## F diffusion along the Σ9 (114)[1-10] STGB in bcc W
DFT-r2SCAN results
remark: this method missed its lab check
segregation energy from its most stable site in bulk W (negative if bound): -3.48 eV